With r²SCAN+U+rVV10, we obtain for MnMoO4·H2O (space group C2/c, #15) a magnetic moment per atom of 0.00 μB/atom.